First-principles data

ordered NaTa0.5Nb0.5O3 (R3, #146) by DFT (PBE) -> NaNbO3–NaTaO3 mixing energy (R3c endmembers as reference) 2.253 meV per atom